Simulation summary

1. ScPoBr (Pmmn): r²SCAN+rVV10 phonon cutoff frequency 265 cm-1, zone-center wavenumber νLO of the highest longitudinal mode 261 cm-1, phonon band centre 119 cm-1, Debye temperature from the mean phonon frequency 228 K, max. phononic bandgap width 25 cm-1, zero-point energy correction 22.1 meV/atom
2. germanium diiodide (P6_3mc, hexagonal): r²SCAN+rVV10 phonon cutoff frequency 188 cm-1, phonon band centre 81 cm-1, Debye temperature from the mean phonon frequency 156 K, max. phononic bandgap width 0 cm-1, zero-point energy correction 15.1 meV/atom, cV(298 K) 0.226 J/(g K)
3. GaAl2P3 (Cc, monoclinic): r2SCAN meta-GGA phonon cutoff frequency 484 cm-1, zone-center wavenumber νLO of the highest longitudinal mode 484 cm-1, phonon band centre 289 cm-1, Debye temperature from the mean phonon frequency 555 K, max. phononic bandgap width 27 cm-1, zero-point energy correction 53.8 meV/atom
4. K2CoV2O7 (P-42_1m, tetragonal): r²SCAN+U phonon cutoff frequency 983 cm-1, zone-center wavenumber νLO of the highest longitudinal mode 981 cm-1, phonon band centre 352 cm-1, Debye temperature from the mean phonon frequency 676 K, max. phononic bandgap width 222 cm-1, zero-point energy correction 65.5 meV/atom
5. ScSbS3 (P2_1/m, monoclinic): r²SCAN+rVV10 phonon cutoff frequency 356 cm-1, zone-center wavenumber νLO of the highest longitudinal mode 356 cm-1, phonon band centre 197 cm-1, Debye temperature from the mean phonon frequency 378 K, max. phononic bandgap width 0 cm-1, zero-point energy correction 36.7 meV/atom
6. CuV2F12 (P-1, triclinic): r²SCAN+rVV10 phonon cutoff frequency 820 cm-1, zone-center wavenumber νLO of the highest longitudinal mode 820 cm-1, phonon band centre 326 cm-1, Debye temperature from the mean phonon frequency 626 K, max. phononic bandgap width 51 cm-1, zero-point energy correction 60.7 meV/atom
7. α-cobalt metavanadate (C2/m, monoclinic): r²SCAN+U phonon cutoff frequency 971 cm-1, zone-center wavenumber νLO of the highest longitudinal mode 967 cm-1, phonon band centre 402 cm-1, Debye temperature from the mean phonon frequency 772 K, max. phononic bandgap width 0 cm-1, zero-point energy correction 74.8 meV/atom
8. Mo3Te4S2 (P3m1, trigonal): r²SCAN+rVV10 (remark: has imaginary modes; may be too low, without LO-TO splitting) phonon cutoff frequency 425 cm-1